Computed values

crystal, space group, system, functional, remark, lowest zone-centre optic mode frequency (negative when imaginary) [cm⁻¹]
TaSbS5, I4mm, -, MACE-MPA-0 (machine-learned potential), -, -75.08
LiBiTe2, R-3m, -, PW91, -, 55.01
Ni3Cu3Sn2, Pmm2, -, SevenNet-0 (machine-learned potential), -, 77.99
NiI2, -, sheet, PW91+U, -, 61.82
ordered In0.5Ga0.5Se0.5Te0.5, P-3m1, biaxially strained by +1% in the (0001) plane, MACE-MPA-0+D3(BJ) (machine-learned potential), -, 16.34
ZnCdTe2, P-4m2, +3.6% biaxial strain in the (001) plane, bond-order (force field), -, 91.64
MgZnCl4, P2/m, -, SevenNet-0+D3(BJ) (machine-learned potential), -, 87.81
WSe3, Pm-3m, -, DFT-PBEsol, -, -43.24
ordered PtGe0.125Si0.875, Pm, -, PET-OMat-S (machine-learned potential), -, -33.52
HgTiCO, P3m1, -, DFT-PBEsol, -, -43.84
PbFCl-type BaFBr, -, -, optB88-vdW, -, 74.19
ZrRuN2, R-3m, +3% uniaxial strain parallel to [11-20], DFT-PBEsol, -, 103.6
rutile TiO2, P42/mnm, strained +5.4% in shear between [110] and [001], DFT-PBEsol, doubtful, -71.08
ordered Cd0.5Zn0.5Se, R3m, biaxially strained by -1% in the (0001) plane, vdW-DF-cx, -, 35.59
TiPt7Si8, Pm, -, MACE-MPA-0 (machine-learned potential), -, 38.14
ordered AgGa0.5Al0.5S2, I-4, -, MACE-MPA-0 (machine-learned potential), -, 40.11